Computed values

orthorhombic RuSc8Sn2 (space group Immm, #71) by DFT-r2SCAN => log moment slope with log volume 0.49, hydrostatic bulk modulus 73.8 GPa
tetragonal AgCo3Sc4 (space group P4/mmm, #123) by DFT-r2SCAN => log moment slope with log volume 1.64, hydrostatic bulk modulus 93.9 GPa
CoNi4Pt3 (space group P4/mmm) by DFT-r2SCAN => log moment slope with log volume 0.99, hydrostatic bulk modulus 227 GPa
trigonal Cl6LiMnRb2 (space group P-3m1, #164) by r2SCAN+U+rVV10 => log moment slope with log volume 0.11, hydrostatic bulk modulus 21.3 GPa
orthorhombic GdGe3Ni (space group Cmmm, #65) by DFT-r2SCAN => log moment slope with log volume 0.02, hydrostatic bulk modulus 104 GPa
Fe2Sc2O7 (space group Fd-3m) by r2SCAN+U => log moment slope with log volume 0.26, hydrostatic bulk modulus 206 GPa
tetragonal AlMnSi (space group P4/nmm, #129) by DFT-r2SCAN => log moment slope with log volume 1.55, hydrostatic bulk modulus 134 GPa
tetragonal CrSi2V5 (space group P-4m2, #115) by DFT-r2SCAN => log moment slope with log volume 10.5, hydrostatic bulk modulus 191 GPa
V2CrPt9 (space group P4/mmm) by DFT-r2SCAN => log moment slope with log volume 1.27, hydrostatic bulk modulus 249 GPa
orthorhombic B2Cr3Fe (space group Fmm2, #42) by DFT-r2SCAN => log moment slope with log volume 4.81, hydrostatic bulk modulus 249 GPa
cubic InSe4Ta4Te4 (space group F-43m, #216) by r2SCAN+rVV10 => log moment slope with log volume 0.78, hydrostatic bulk modulus 62.9 GPa
tetragonal MnRu2V (space group P4/mmm, #123) by DFT-r2SCAN => log moment slope with log volume 0.61, hydrostatic bulk modulus 219 GPa